With PBEsol ΔSCF on r2SCAN+rVV10 geometries, we obtain for a Cl atom (bonded to W; Cl-W 2.27 Å) of intact adsorbed WOCl4 on bare (0001) surface of α-Al2O3 (adsorbed at a surface density of 0.73 × 10¹⁴ per cm²) (remark: not checked against measurements; partly dissociated, with a bond stretched by over 18%; at best metastable, as a reacted form is lower; a bond of the surface opens; less sure, as electrons probably drifted into a level that the hole pulls down) a chemical shift ΔEb of the chlorine 2p3/2 binding energy relative to chlorine bonded to tungsten in WOCl4 vapour of -1.27 eV. With HSE06 ΔSCF on r2SCAN+rVV10 geometries, we obtain for a Cl atom (in BCl2; bonded to B; one of 2 alike) of reacted BCl3 (split into BCl2F (with F from the slab, with no bond to the surface) and Cl (on Si)) on F–Si(111) (one Si–F bond per top-layer atom) (adsorbed at a surface density of 0.87 × 10¹⁴ per cm²) (remark: not checked against measurements; an idealized termination; other products may be lower) a chemical shift ΔEb of the chlorine 2p3/2 binding energy relative to chlorine bonded to boron in BCl3 vapour of -0.77 eV. Calculations on a Cl atom (bonded to Mo) of intact adsorbed MoCl5 on clean Rh(111) (adsorbed at a surface density of 1.01 × 10¹⁴ per cm²) with r2SCAN ΔSCF on r2SCAN+rVV10 geometries (remark: not checked against measurements; includes a rearrangement of the slab; a charge-transfer final state, so the main line may lie higher) yield a Cl 2p3/2 binding energy shift relative to Cl bonded to H in gas-phase HCl (work function of the adsorbate-free surface added) of -5.01 eV and a Cl 2p3/2 BE shift due to final-state effects, referenced to Cl bound to H in HCl vapor (WF of the adsorbate-free surface added to the BE) of -4.07 eV. With PBEsol ΔSCF on r2SCAN+rVV10 geometries, we obtain for a Cl atom (bonded to S, and to Hf of the surface) of intact adsorbed SOCl2 on hydroxylated monoclinic HfO2(-111), with 2.3 terminal OH and 2.3 bridging OH per nm² (coverage 0.76 per nm²) (remark: not checked against measurements; partly dissociated, with a bond stretched by over 18%; at best metastable, as a reacted form is lower) a chemical shift ΔEb of the chlorine 2p3/2 binding energy relative to chlorine bonded to sulfur in SOCl2 vapour of -3.00 eV. With r2SCAN ΔSCF on r2SCAN+rVV10 geometries, we obtain for a Cl atom (bonded to 2 Zn of the surface) of reacted SiCl4 (split into Cl3Si (on O) and Cl (on Zn)) on fluorinated wurtzite ZnO(10-10) with 11.9 F per nm² (adsorbed at a surface density of 0.75 × 10¹⁴ per cm²) (remark: not checked against measurements; the surface is metastable, as it has a lower form; other products may be lower) a chemical shift ΔEb of the chlorine 2p3/2 binding energy relative to chlorine bonded to silicon in SiCl4 vapour of -1.11 eV, an initial-state contribution to the chlorine 2p3/2 chemical shift from chlorine bonded to silicon in SiCl4 vapour of 0.46 eV and a final-state contribution to the Cl 2p3/2 core-level shift relative to Cl bonded to Si in gas-phase SiCl4 of -1.57 eV. With r2SCAN ΔSCF on r2SCAN+rVV10 geometries, we obtain for a Cl atom (in a molecule with no bond to the surface; bonded to Cl) of intact adsorbed Cl2 on β-Si3N4(0001) with 6.0 NH2 and 6.0 NH per nm² (coverage 0.67 per nm²) (remark: not checked against measurements; less sure, as electrons probably drifted into a level that the hole pulls down; a charge-transfer final state, so the main line may lie higher) a ΔBE(Cl 2p3/2) vs. Cl bonded to Cl in Cl2(g) of -5.59 eV and a Cl 2p3/2 final-state shift with respect to Cl bound to Cl in gas-phase Cl2 of -2.63 eV. With PBEsol ΔSCF on r2SCAN+rVV10 geometries, we obtain for a Cl atom (bonded to W, and to Ru of the surface; one of 2 alike) of intact adsorbed WCl5 on Ru(0001) surface with a 1/4 ML p(2×2) oxygen adlayer in hcp hollow sites (adsorbed at a surface density of 0.99 × 10¹⁴ per cm²) (remark: not checked against measurements) a Cl 2p3/2 binding energy shift relative to Cl bonded to H in gas-phase HCl (work function of the adsorbate-free surface added) of -3.42 eV. Calculations on a Cl atom (in Cl4Ta; bonded to Ta, and to Cu of the surface; one of 3 alike) of the adsorbed product of the step TaCl5 → TaCl4* + Cl* on clean Cu(111) (adsorbed at a surface density of 1.14 × 10¹⁴ per cm²) with PBEsol ΔSCF on r2SCAN+rVV10 geometries (remark: not checked against measurements; the product may have lower forms) yield a ΔEB(Cl 2p3/2) + Φ(adsorbate-free surface), relative to the average over 5 Cl bonded to Ta in gaseous TaCl5 of -2.35 eV.